Computed values

Zn8Be24PdTe31 (space group R3m) by r²SCAN -> net magnetization 0.0 μB/atom
Sn7Fe5 (space group I4mm, tetragonal) by r²SCAN -> E_form 0.2 eV atom⁻¹
Ba5Ta4O15 (space group R-3m) by HSE -> E_form -3.1 eV atom⁻¹
Sm5Pt2Bi (space group I4/mcm) by r²SCAN -> bulk elastic modulus 64 GPa
Ba3Sr4Ge13 (space group Cmcm) by r²SCAN -> net magnetization 0.0 μB/atom
ZrOs2Si (space group Fm-3m, cubic) by r²SCAN -> bulk elastic modulus 262 GPa
Zn6PtRu2 (space group I4/mmm, tetragonal) by r²SCAN -> calculated bandgap energy 0.0 eV
Na2ZrSn2O7 (space group P-1), interstitial H by the study of a defect in DD-RSH-CAM (with r2SCAN+rVV10's lattice and size correction) -> DD-RSH-CAM donor level of H_i below the conduction band minimum 1.06 eV, DD-RSH-CAM acceptor ionisation energy of the defect, measured from the valence band edge 5.65 eV, distance of the deepest charge transition level from the closer band edge, calculated with DD-RSH-CAM 1.06 eV, formation energy of interstitial H⁺ with the Fermi level at the valence band maximum (DD-RSH-CAM, H2 gas reference) -4.28 eV
Hf3Ca4O10 (space group Pbca, orthorhombic) by HSE -> E_form -3.4 eV atom⁻¹
TiThO4 (space group I4_1/a, tetragonal) by GGA-PBEsol -> bulk elastic modulus 173 GPa
CsCl-type MnV(110) surface by r²SCAN -> work function φ 4.5 eV
Li8Na2O5 (space group I4/mmm, tetragonal) by r²SCAN -> crystal density 2.30 g/cm3, decomposition energy ΔE_d (compound minus competing phases) 8 meV/atom, cohesion energy 3.78 eV atom⁻¹